Computed values

Within r2SCAN+rVV10, C12H10CuIN6 [P-1] is found to have an electrons per atom (filled shells, Cu 3d) of 9.8, a band centre from the valence band top (filled shells, Cu 3d) of -1.03 eV, an electrons per atom (filled shells, C 2p) of 2.5, a band centre from the valence band top (filled shells, C 2p) of -6.29 eV, an electrons per atom (filled shells, N 2p) of 3.3 and a band centre from the valence band top (filled shells, N 2p) of -5.97 eV.
monoclinic ZrBr2Cl2 [P2/c] was studied in r2SCAN+rVV10, where its field gradient Vzz (Zr) equals -2.01 ×10²¹ V/m², its field gradient's asymmetry (Zr) equals 0.26, its quadrupole coupling size (Zr) equals 8.53 MHz, its highest NQR line (Zr) equals 2.53 MHz, its field gradient Vzz (Br) equals 9.06 ×10²¹ V/m² and its field gradient's asymmetry (Br) equals 0.59.
Within r2SCAN, orthorhombic Fe5Co [Cmmm] is found to have a states at the Fermi level of 0.54 per eV per atom.
tetragonal Ti4NbBi4 [I4/m] was studied in r2SCAN (remark: metallic, and in good metals electrons carry most of the heat), where its bulk over shear modulus equals 2.96, its longitudinal sound speed equals 3.16 km/s, its transverse sound speed equals 1.52 km/s, its mean sound speed equals 1.71 km/s, its Debye temperature equals 178 K and its minimum lattice thermal conductivity equals 0.42 W/(m K).
Within r2SCAN, Ag5ZnAl2 [Pbam] is found to have a colour CIELAB (L*) of 87, a colour CIELAB (a*) of 0.00, a colour CIELAB (b*) of 1 and a colour CIELAB (C*) of 1.
Within HSE06, trigonal KYMo2O8 [P-3m1] is found to have a calculated least direct gap of 5.56 eV and a calculated band gap with spin-orbit coupling of 5.53 eV.
Within r2SCAN, monoclinic Sc6As2P3Te [C2/m] is found to have a colour CIELAB (L*) of 69, a colour CIELAB (a*) of 0.00, a colour CIELAB (b*) of 1 and a colour CIELAB (C*) of 1.
Within r2SCAN + SOC, orthorhombic BaLa2In2Se7 [Pbam] is found to have a valence spin splitting of 0.00 meV, a valence spin splitting coefficient α of 0.00 eV Å, a conduction spin splitting of 0.00 meV and a conduction spin splitting coefficient α of 0.00 eV Å.